| crystal | symmetry | method | result |
|---|---|---|---|
| monoclinic TiTa₈Nb₂ | C2/m | DFT-r2SCAN | net magnetic moment μ 0.0 μB per atom |
| rhombohedral Mg₆In₁₂Ga | R3̄ | DFT-r2SCAN | V_zz(Mg) 0.71 ×10²¹ V/m²; electric field gradient asymmetry η at the magnesium nucleus 0.08; abs(C_Q) for Mg 3.44 MHz; highest-frequency Mg NQR line 1.03 MHz; V_zz(Ga) 5.99 ×10²¹ V/m²; electric field gradient asymmetry η at the gallium nucleus 0.00 |